## O dangling bond (backed by one Ge) with added H near the interface of GeO2 on Ge(001) (model 2), 4.3 Å into the amorphous GeO2 from interface 2
DFT-r2SCAN results
remark: one site in one model; a lower structure may be missing; not checked against measurements
Eb (>0 bound) vs. interstitial H at 4.1 Å in a-GeO2, EF = E_VBM(Ge): 1.78 eV
Eb (>0 bound) vs. interstitial H at 4.1 Å in a-GeO2, EF at Ge mid-gap: 1.64 eV